Simulation summary

Within HSE06, the (100) surface plane of ZnNi₄O₅ [C2/m, #12] (8.5-Å-thick slab) (remark: not the ground state; doubtful: it includes the strain energy of another functional's geometry) is found to have a surface energy γ of 3.77 J/m².